First-principles data

r²SCAN gives RaHfO3 (Pm-3m) an energy released on reacting with solid Si of 0.00 eV per Si atom and a first-step silicon uptake by weight of starting material of 0.0 %.